First-principles data

compound & symmetry & case & theory & remark & result \\
\hline
monoclinic HfO2 & - & Os at the Hf position (Os_Hf), in its lowest form at each charge & DD-r2SCAN & the supercell may bias an open shell's anisotropy; not checked against measurements & formation energy shift per percent of tensile biaxial (001) strain, q = -1, at EF = EV 12 meV/%; rate of change of formation energy with axial tensile strain, stress applied along [100] only, charge -1, electron chemical potential at the valence band maximum -62 meV/% \\
InGaZnO4 & P2/m & Zn on the Ga site adjacent to Si at the Ga position (Zn_Ga–Si_Ga), with its cations ordered, in its lowest form at each charge & DD-r2SCAN & the supercell may bias an open shell's anisotropy; not checked against measurements & formation energy shift per percent of tensile biaxial (001) strain, q = +1, at EF = EV 121 meV/%; rate of change of formation energy with axial tensile strain, stress applied along [100] only, charge +1, electron chemical potential at the valence band maximum 44 meV/% \\